Simulation summary

When N-decorated O vacancy near the interface of amorphous HfO2 on amorphous InGaZn4O7 (within non-crystalline HfO2, 0.2 Å from interface no. 1) is calculated with hybrid DFT (HSE06) (remark: one site in one model; shallow levels aren't counted; the passivant doesn't stay bonded at the defect; a nearby site is lower; a lower state of another sort isn't counted; includes a wider rearrangement of the stack; a more oxidized form may be more stable), the equilibrium trap charge state with E_F at E_v of a-InGaZn4O7 is 5 e and the stable charge q with the Fermi energy at the amorphous InGaZn4O7 conduction-band edge is 1 e.